Simulation summary

Ti2O2(SO4)(OH)2·2H2O (space group C2/c) by r2SCAN meta-GGA -> E_form -1.76 eV/atom
NbTaO2I4 (space group Pmn21) by HSE06 hybrid DFT -> E_form -1.42 eV/atom
calcium tungsten hydride Ca2WH6 (space group R-3m) by r2SCAN meta-GGA -> E_form -0.33 eV/atom
Zr2NbC3 (space group Fddd) by r2SCAN meta-GGA -> E_form -0.90 eV/atom